r2SCAN + one-dimensional multiphonon theory with HSE06 coupling predicts that interstitial C in monoclinic HfO2 (P21/c) (net spin 0 μB at charge +4 and 1 μB at charge +3, in a metastable form at charge +4) (remark: one charge is never the lowest (negative U); the host also self-traps holes; the repulsion is overstated; such values missed their lab check badly, and real capture can be far faster) has a direct multiphonon hole capture cross-section at room temperature, charge state +3 of 7.8e-22 cm².